Calculated properties

Crystal & Symmetry & Functional & Result \\
\hline
Ti4NbW3Cu4 & Amm2 & DFT (r2SCAN) & density 10.20 g/cm³; mean distance to the nearest neighbour 2.642 Å \\
monoclinic Si₂H₈NO₂P & P2₁/c & HSE06+D3 & density 1.408 g/cm³; mean distance to the nearest neighbour 1.363 Å; lattice constant a 6.306 Å; lattice constant b 6.740 Å; lattice constant c 15.73 Å; β of the conventional cell 94.96 ° \\
trigonal HfSeS & P3̄m1 & r²SCAN+D3(BJ) & density 6.790 g/cm³; mean distance to the nearest neighbour 2.588 Å; lattice constant a 3.681 Å; lattice constant c 24.13 Å; mean distance from the Hf site to its 6 nearest neighbours 2.598 Å \\
tetragonal CsKNa₂Te₂ & I4̄m2 & DFT (r2SCAN) & density 3.444 g/cm³; mean distance to the nearest neighbour 3.325 Å; lattice constant a 10.40 Å; lattice constant c 16.88 Å \\
orthorhombic ordered AlSb₀.₂₅As₀.₇₅ & Amm2 & DFT (r2SCAN) & density 3.856 g/cm³; mean distance to the nearest neighbour 2.486 Å; lattice constant a 4.103 Å; lattice constant b 8.214 Å; lattice constant c 11.62 Å; mean distance from the Sb site to its 4 nearest neighbours 2.603 Å \\
Cs2ThBr6 & Fm-3m & hybrid DFT (HSE06) & density 4.276 g/cm³; mean distance to the nearest neighbour 3.107 Å; lattice constant a 11.49 Å; mean distance from the Br site to its first shell of neighbours 2.833 Å \\
tetragonal WCu₄ & I4/m & DFT (r2SCAN) & density 11.73 g/cm³; mean distance to the nearest neighbour 2.496 Å; lattice constant a 5.648 Å; lattice constant c 3.887 Å; mean distance from the Cu site to its 12 nearest neighbours 2.600 Å \\
Ca2Ni3As & R-3m & DFT (r2SCAN) & density 5.772 g/cm³; mean distance to the nearest neighbour 2.679 Å; lattice constant a 5.191 Å; lattice constant c 12.25 Å; mean distance from the Ca site to its 16 nearest neighbours 3.040 Å \\